Simulation summary

| Compound | Symmetry | Functional | Remark | Energy of mixing from Cd5SSeTe3 and Hg5SSeTe3 in the Cm structure [meV/atom] |
|---|---|---|---|---|
| Cd4HgSSeTe3 | Cm | vdW-DF-cx | - | -11.11 |
| Cd₂Hg₃SSeTe₃ | Cm, no. 8 | TPSS | doubtful: it includes the strain energy of another functional's geometry | -3.134 |
| CdHg₄SSeTe₃ | Cm, no. 8 | vdW-DF-cx | - | -11.62 |